First-principles data

r2SCAN+rVV10//rev-vdW-DF2 gives the reaction CH<sub>3</sub>CH<sub>2</sub>OH* → CH<sub>3</sub>CHOH* + H* on Ru(0001) precovered with 0.6 p-cymene per nm² (1.59 nm² cell, cymene: p-cymene) (remark: the same calculation in rev-vdW-DF2 missed its lab check on clean surfaces' barriers) an intrinsic activation energy of the surface step, from the adsorbed reactant of 0.63 eV and a reverse activation barrier from the separately adsorbed products of 0.84 eV.